Q: What does r²SCAN+rVV10 give for BiTi2Se6 (C2/m, No. 12)?
A: The E_f is -0.90 eV/atom.

Q: What does r²SCAN+rVV10 give for Ba2SrLaS4 (P2/m, No. 10)?
A: The compression modulus is 58 GPa.

Task: estimate the HSE result for C20H12Ag2O4 (C2/c, No. 15).
Answer: calculated direct band gap 3.75 eV and bandgap calculated with spin–orbit coupling (SOC) 3.70 eV

Task: estimate the r²SCAN+rVV10 result for C2H8N4O6Zn (P-1, No. 2).
Answer: shear modulus G 9.5 GPa, E-modulus 25.4 GPa, Poisson's ratio 0.34, density ρ 2.16 g/cm³, bulk modulus 18.2 GPa and Ranganathan–Ostoja-Starzewski anisotropy index 5.1

Task: estimate the r²SCAN+U result for MnMoO4 (Cmcm, No. 63).
Answer: AFM ordering temperature (TN) 15 K, magnetic ordering temperature in the mean-field approximation 24 K, Weiss temperature θW -29 K, bandwidth of the spin-wave dispersion 2.6 meV, maximum spin wave speed c_max 1.2 km s⁻¹ and lowest spin-wave speed c_min 0.50 km s⁻¹
Measurements on MnMoO4 (C2/m) find a Néel temperature of 13 K (single crystal) and a Curie-Weiss temperature of -31 K (single crystal, Curie-Weiss fit above 30 K).

Q: What does r²SCAN give for Ta6Cr5Mn (Immm, No. 71)?
A: The mean Bader basin volume V_Bader of Ta is 16.0 Å^3, the mean Bader basin volume V_Bader of Cr is 13.3 Å^3 and the mean Bader basin volume V_Bader of Mn is 14.4 Å^3.

Q: What does r²SCAN+rVV10 shifted to the HSE06 gap give for TlYGeCl6 (P312, No. 149)?
A: The direct-transition absorption onset at α = 1 × 10⁴ cm⁻¹ is 4.77 eV, the calculated offset of the absorption onset above the band gap is 0.23 eV, the direct-transition absorption onset at α = 10 × 10⁴ cm⁻¹ is 4.80 eV, the direct absorption coefficient at 589 nm is 0.00 per μm and the ideal solar cell efficiency for a 0.5 μm thick absorber with direct absorption only is 0.0 %.

Task: estimate the r²SCAN result for the 121Sb Mössbauer spectrum of Pd5In2Sb (I4/mmm).
Answer: chemical isomer shift of antimony with respect to InSb 0.14 mm/s, Mössbauer quadrupole coupling of antimony -2.50 mm/s, electric field gradient Vzz at Sb 5.71 ×10²¹ V/m² and (Vxx − Vyy)/Vzz at the Sb site 0.00

Task: estimate the r²SCAN+rVV10 result for Tl2TeI6 (P21/c, No. 14).
Answer: elastic modulus c46 1.3 GPa

Q: What does r²SCAN give for NaPb (I41/acd, No. 142)?
A: The mean Bader basin volume V_Bader of Na is 12.2 Å^3 and the mean Bader basin volume V_Bader of Pb is 50.4 Å^3.

Task: estimate the r²SCAN result for CaCu2Ga2 (I4/mmm).
Answer: Ca 3d contribution to N(EF) in states per eV per Ca atom 0.50, Cu 3d contribution to N(EF) in states per eV per Cu atom 0.12, Ga 4s contribution to N(EF) in states per eV per Ga atom 0.057 and Ga 4p contribution to N(EF) in states per eV per Ga atom 0.59

Task: estimate the r²SCAN+rVV10 shifted to the HSE06 gap result for Cu2InGaTe2Se2 (C2).
Answer: refractive index along the b axis at 589 nm 3.62, principal index of refraction at λ = 589 nm with vibration direction 30° from c 3.63 and n(589 nm) at 15° from the a axis 3.68

Q: What does r²SCAN give for Na3InCr2S6 (C2/m, No. 12)?
A: The atomic volume is 18.9 Å^3/atom.

Task: estimate the r²SCAN+U result for Li2Ni3SbO8 (R-3, No. 148).
Answer: volume magnetization μ0M 0.25 T

Task: estimate the r²SCAN+rVV10 result for ZrSnSe2 (R-3m, No. 166).
Answer: calculated energy gap 0.00 eV

Q: What does r²SCAN give for BaRhZn (P-6m2, No. 187)?
A: The Ba 5d contribution to N(EF) in states per eV per Ba atom is 0.29, the Rh 4d contribution to N(EF) in states per eV per Rh atom is 0.38 and the Zn 3d contribution to N(EF) in states per eV per Zn atom is 0.017.